## gaseous C2H5, name: ethyl radical
ωB97M-V//ωB97X-D3(BJ) results
remark: more diffuse functions might bind the anion more; the ion is at best metastable
electron affinity (adiabatic): -0.24 eV

## pristine NiAl(110), C atom (in CH3Zn; bonded to 3 H and Zn) of reacted ZnMe2 (split into CH3Zn (on Al and Ni) and CH3 (on Al and Ni)), adsorbate coverage of 1.08 per nm²
r2SCAN on r2SCAN+rVV10 geometries results
remark: other products may be lower; the hole is probably overscreened in this small cell
final-state Bader charge of C, including the core-hole charge: -1.17 e
Bader electron gain ΔN of the adsorbate in response to core ionization (overestimates the transferred charge): 0.67

## Al2CaGe2 (space group P-3m1), relaxed using the r2SCAN functional
PBEsol + Boltzmann transport with a constant relaxation time results
remark: the same calculation in r2SCAN missed its lab check on Hall coefficients for a constant mean free path; the mean Hall coefficient's sign depends on the scattering that is assumed; so anisotropic that a polycrystal's value can lie far from the mean
normal Hall coefficient at 295 K (low field along a, negative for n-type conduction): 6.98 ×10⁻¹⁰ m³/C
low-field ordinary Hall coefficient RH at 295 K for B ∥ c: -8.98 ×10⁻¹⁰ m³/C
ordinary Hall effect (OHE) coefficient averaged over orientations at 295 K (weak field, negative for electrons): 1.66 ×10⁻¹⁰ m³/C

## reaction MoCl5* + Si* → MoCl4* + SiCl* on Si-terminated tetragonal MoSi2(112) precovered with 16.9 Si per nm², slab cell with a surface area of 1.24 nm²
harmonic transition-state theory on optB88-vdW//rev-vdW-DF2 results
remark: the same calculation in rev-vdW-DF2 missed its lab check on clean surfaces' barriers; the surface itself rearranges; the layer rearranges into a lower form than its reference; the layer has a lower arrangement that the search missed; may be too fast, as any rise to the separated fragments isn't counted
base-10 logarithm of the per-site forward rate constant in s⁻¹ at 200 °C and unit coverages: 5.0
base-10 logarithm of the per-site forward rate constant in s⁻¹ at 300 °C and unit coverages: 6.3
base-10 logarithm of the per-site forward rate constant in s⁻¹ at 400 °C and unit coverages: 7.3

## isolated neutral Zr–Cs diatomic system, pair potential normalized to the Coulomb repulsion of the bare nuclei, lowest electronic state obtained
scalar-relativistic r2SCAN results
remark: not checked against measurements
screening function at an interatomic distance of 0.8 Å: 0.0161
screening function at an interatomic distance of 0.9 Å: 0.0117
screening function at an interatomic distance of 1 Å: 0.00874

## gas-phase electron–NiHF collision process yielding the NiF⁺ fragment ion, a neutral H atom and 2 free electrons
ωB97M-V//ωB97X-D3(BJ) results
remark: not checked against measurements
0 K thermochemical threshold energy: 11.98 eV

## O interstitial in amorphous In-Zn-O (In:Zn = 1:2), at a site where it rests at charge 0 as a peroxide ion, with O bonded to Zn at 2.00 Å, Zn at 2.07 Å, In at 2.24 Å, and O bonded to In at 2.19 Å, In at 2.51 Å
DFT-r2SCAN results
remark: a learned potential made the glass; not checked against measurements, and a related check on crystals missed; one site in one model
trap level Et − Ev (0/2-): 0.47 eV

## H/Si(001)-(2×1), H-covered everywhere but the reaction site, reaction Si3H8(g) → SiH(SiH3)2* + H* (dissociative adsorption) at neighbouring atoms of two dimers in one row (bare Si and bare Si), in-plane supercell area 2.36 nm²
transition-state theory on rev-vdW-DF2//r2SCAN+rVV10 results
remark: r2SCAN+rVV10 missed its lab check on barriers; the saddle may be that of another motion
common logarithm of the barrier-crossing frequency per free site, in s⁻¹, from the gas at 1 Torr and 600 °C: 4.1
common logarithm of the barrier-crossing frequency per free site, in s⁻¹, from the gas at 1 Torr and 800 °C: 3.6
common logarithm of the barrier-crossing frequency per free site, in s⁻¹, from the gas at 1 Torr and 1000 °C: 3.2

## the aqueous cleavage of the Ge-S bond of Ge(OH)3-SGeH3 (a cluster model of sulfur-passivated germanium) by HCl, 3 further explicit waters, etchant at 1 mol/L, its parts already together, associative path
ωB97M-V/C-PCM//B3LYP-D4 results
remark: this method missed its lab check
free energy of the pre-reaction complex with respect to the isolated reactants at 25 °C: 14.7 kJ/mol
first transition-state free energy with respect to infinitely separated reactants (germanium–chlorine bond formation and hydrogen transfer, 25 °C): 64.2 kJ/mol
relative Gibbs energy of the intermediate adduct (25 °C, separated reactants taken as zero): 61.2 kJ/mol
product-complex free energy at 25 °C, referenced to the free reactants: 24.1 kJ/mol

## fragmentation of an isolated TiH3(SH) molecule into TiH3⁻ and SH upon electron attachment
B2GP-PLYP-D3(BJ)//ωB97X-D3(BJ) results
remark: not checked against measurements
0 K thermochemical threshold energy: 2.23 eV

## Na single atom + V_S(top) in free-standing GaS monolayer, adatom arriving from the upper side, at its relaxed position
r2SCAN+rVV10 results
remark: this method missed its lab check
atom height above the monolayer mid-plane: 4.02 Å

## gas-phase dissociative ionization e⁻ + Ti(OMe)3(SMe) → Ti(OMe)2(SMe) + OCH3⁺ (rearranged) + 2 e⁻
ωB97M-V//ωB97X-D3(BJ) results
remark: not checked against measurements
0 K thermochemical threshold energy: 11.07 eV

## Si28B24N54C8H10 model of amorphous SiBCN with 8 at.% hydrogen, reaction Si-N + H2 → Si-H + H-N of one molecule with one Si-N bond, at one 1.75 Å bond picked as typical, with the attacked Si bonded to 4 N, and the leaving N to 1 B and 2 Si at angles of 109° and 129° to the bond, before the molecule comes
r2SCAN+rVV10 results
remark: the glass is a bond-switching model
net atomic charge on the attacked Si (Bader): 3.08 e
leaving N Bader charge: -2.28 e

## F-covered amorphous Al2O3 (7.2 F atoms/nm²), reaction Al* + 3 F* + 3 HNMe2(g) → Al vacancy + Al(NMe2)3(g) + 3 HF(g) at a top Al atom (originally bonded to 2 O and 2 F), 1.11 nm² slab cell
RPBE//r2SCAN+rVV10 results
remark: r2SCAN+rVV10 missed its lab check on which materials etch; one patch of a glass that a learned potential made; the surface is metastable, as it has a lower form
overall reaction energy per atom removed: 5.14 eV

## gas-phase reaction Hf(CH3)2Cp2 + cyclo[NHSiH2NHSiH2] → Hf(NHSiH2NHSiH2(cyclo[CHCHCHCHCH]))(CH3)2Cp, second reactant: a molecular model of a silazane ring of two Si; surface modeled: silicon nitride
transition-state theory with Eckart tunneling on PW6B95-D3(BJ)//ωB97X-D3(BJ) results
remark: not checked against measurements; another of the model's groups binds in the highest saddle, which may lie too low; a structure keeps a stray imaginary mode; part of the path wasn't followed, so the barrier may be higher
base-10 logarithm of the limiting high-pressure rate constant k∞ in cm³ molecule⁻¹ s⁻¹ at 100 °C: -27.6
base-10 logarithm of the limiting high-pressure rate constant k∞ in cm³ molecule⁻¹ s⁻¹ at 200 °C: -25.2
base-10 logarithm of the limiting high-pressure rate constant k∞ in cm³ molecule⁻¹ s⁻¹ at 300 °C: -23.6
base-10 logarithm of the limiting high-pressure rate constant k∞ in cm³ molecule⁻¹ s⁻¹ at 400 °C: -22.5

## gaseous Mo(CO)(PH3), name: carbonyl(phosphine)molybdenum
B2GP-PLYP-D3(BJ)//ωB97X-D3(BJ) results
remark: a ground state's spin is unsure; the neutral has a lower form
electronic energy of the S = 2 state relative to the S = 1 state: 0.42 eV

## a-InGaZnO4 at a low density of 5.53 g/cm³, In atom (neighbours O at 2.03, 2.09, 2.21 and 2.22 Å; nearest metal In at 3.04 Å; 2.26 Å from the defect) at an O vacancy (charge +1; the missing O was bonded to 4 In; nearest metals In at 2.2 Å, In at 2.3 Å, In at 2.5 Å, In at 2.5 Å and Ga at 3.5 Å)
HSE06 on r2SCAN geometries results
remark: not checked against measurements; a learned potential made the glass; this method's Ga and In couplings were 30 to 70% too small in two measured radicals; the isotropic part lacks core polarization; this form is never the stable one in HSE06
a_iso(¹¹⁵In): 1635 MHz
principal value of A(¹¹⁵In) with the smallest magnitude: 1583 MHz
principal value of A(¹¹⁵In) with the second-largest magnitude: 1588 MHz
¹¹⁵In A-tensor principal value (largest by absolute value): 1735 MHz

## O-transfer step from adsorbed CHCHO to the Mo(111) surface, CHCHO* → C2H2* + O*
optB88-vdW//rev-vdW-DF2 results
remark: the same calculation in rev-vdW-DF2 missed its lab check
forward activation barrier from the adsorbed reactant: 0.77 eV

## gaseous FeI2(CO), name: carbonyldiiodoiron
binary-encounter-Bethe (BEB) theory on Hartree-Fock orbitals with an ωB97M-V threshold results
remark: not checked against measurements; its ionization threshold is unsure; Hartree-Fock's electronic state may differ from DFT's
total electron ionization cross section at 10 eV: 0.177 Å²
total electron ionization cross section at 12 eV: 1.88 Å²
total electron ionization cross section at 15 eV: 4.82 Å²
total electron ionization cross section at 20 eV: 8.39 Å²
total electron ionization cross section at 30 eV: 12.7 Å²
total electron ionization cross section at 50 eV: 15.5 Å²

## fluorinated (-111) surface of monoclinic ZrO2 with 18.0 F atoms per nm², ligand transfer F* + GaCl3 → Cl* + GaFCl2, which hands Cl to a top Zr atom (originally bonded to 5 F and 3 O), 1.33 nm² slab cell
r2SCAN+rVV10 results
remark: this method missed its lab check on barriers; a higher saddle may lie on the way; a lower path may exist; other bonds change too; the barrier may be largely the molecule's release from another site; the starting site has a lower form; the surface is metastable, as it has a lower form
intrinsic activation energy (relative to the adsorbed reactant): 0.69 eV
transition-state energy relative to the separated reactants: -0.30 eV
reverse activation barrier relative to the adsorbed products: 0.31 eV
effective barrier including desorption, defined as the largest rise from any state to a later state: 1.75 eV

## wurtzite AlN (space group P63mc), vacancy of Al next to interstitial H, charge +1, spin 3/2, about Cs symmetry, nucleus: H with 1 N at 1.02 Å, part of the defect, 2.61 Å from the atom with the most spin
PBEsol on HSE06 geometries results
remark: a state with opposed spins is lower; the ground state is unsure
isotropic ¹H HFCC a_iso: 1.48 MHz
axial component b of the ¹H hyperfine tensor (with A∥ = a + 2b): 1.82 MHz
atomic spin population (Voronoi partitioning): 0.045 electrons

## an isolated pair of neutral Fe and Ru atoms, lowest electronic state found, spin-unrestricted
scalar-relativistic r2SCAN results
⟨S²⟩(R = 0.6 Å): 2.02
⟨S²⟩(R = 0.7 Å): 6.03
⟨S²⟩(R = 0.8 Å): 6.06
⟨S²⟩(R = 0.9 Å): 6.11
⟨S²⟩(R = 1 Å): 2.08
⟨S²⟩(R = 1.1 Å): 2.15

## a shorted capacitor of polar (Pca21) Hf0.5Zr0.5O2 (001) between Mo(110) electrodes, 8 cation planes thick, ordered alloy, bcc Mo strained to fit the film, abrupt single-domain model, polarization counted from cubic fluorite, with Ta in place of all the outermost cations and 1/2 O added for each outermost cation at its top interface, polarized toward the top interface, planes counted from the interface that the polarization points away from
r2SCAN+rVV10 results
remark: not checked against measurements
mean Bader charge per cation in cation plane 7: 2.66 e
mean Bader charge per cation in cation plane 8: 2.42 e

## Os (space group P63/mmc), Mo on Os's site
DFT-r2SCAN results
remark: not checked against measurements
E_sol(Mo) vs. bulk Mo: -0.34 eV

## H/GaN(0001), with the reaction site excluded from the H coverage, reaction NH3(g) + CH3* → NH2* + CH4(g) (exchange with a surface group; the molecule's H atom bonds to the surface group's C atom, and the rest of the molecule stays on the surface) at a surface Sc atom next to Ga, H on 3 of every 4 surface atoms, including a neighbouring Ga, 1.05 nm² slab cell
HSE06-D3(BJ)//r2SCAN+rVV10 results
remark: not checked against measurements
E_ads before reaction (negative = bound): -2.03 eV
E(separated products) − E(separated reactants): -2.17 eV
product-complex energy relative to the separated reactants (products adsorbed, not yet desorbed): -2.51 eV
product desorption energy: 0.34 eV

## H-transfer step from adsorbed CH2NH2 to the Ni(111) surface, CH2NH2* → CH2NH* + H*
r2SCAN+rVV10//rev-vdW-DF2 results
remark: the same calculation in rev-vdW-DF2 missed its lab check
forward activation barrier from the adsorbed reactant: 1.14 eV

## pristine GaN(10-10), Cl atom (bonded to Ga of the surface) of the adsorbed product of the step HfCl4 → HfCl3* + Cl*, adsorbate coverage of 1.01 per nm²
r2SCAN+rVV10 results
remark: the product may have lower forms
bond length between adsorbate Cl and surface Ga: 2.19 Å
height above the topmost non-hydrogen atom of the adsorbate-free surface: 2.1 Å

## Cu(100)-supported Ni4 cluster, lowest in energy among the flat-lying isomers
r2SCAN+rVV10 results
shortest Ni-Ni internuclear distance in the cluster: 2.33 Å
nearest-neighbour distance to surface Cu: 2.40 Å
net atomic charge summed over the cluster, Bader method: -0.07 e
cluster net spin magnetic moment from Hirshfeld analysis: 3.6 μB
energy to detach the cluster from the support with its shape held frozen (positive if bound): 9.11 eV

## monolayer MoS2 on a polar monolayer of CuGaP2Se6, 2×2 on 1×1 cells, the polar layer strained to fit
r2SCAN+rVV10 results
remark: not checked against measurements
in-plane strain εxx = εyy of the CuGaP2Se6 layer: 0.40 %
magnitude of the electrostatic potential step across a lone CuGaP2Se6 layer on this lattice: 0.358 V
in-plane strain εxx = εyy of the MoS2 layer: 0.00 %

## a-HfO2 (6.7 OH/nm²), reaction Hf(NMe2)4 → HfC8H24N4(H)* (in which the surface's O-H bond parts, with what it took from the surface in brackets; Hf(NMe2)4 = tetrakis(dimethylamido)hafnium) at a full inhibitor layer of butylamine (bound by BuNH2 + OH* → C4H10N* + H2O; 4.2 per nm²), less one molecule per cell,, in-plane cell area 1.19 nm²
ωB97M-V//r2SCAN+rVV10 results
remark: not checked against measurements; one patch of a glass that a learned potential made
reaction energy from the separated reactants to the adsorbed products: -1.19 eV

## process CHF2I(g) + e⁻ → CF2I(g) + H⁺(g) + 2e⁻
CCSD(T)//ωB97X-D3(BJ) results
0 K thermochemical threshold energy: 17.79 eV

## the gas-phase dissociative electron attachment e⁻ + CH3CHF2 → CH3CF2⁻ + H, parent molecule: 1,1-difluoroethane
r2SCAN-D4//ωB97X-D3(BJ) results
remark: not checked against measurements
0 K thermochemical threshold energy: 3.53 eV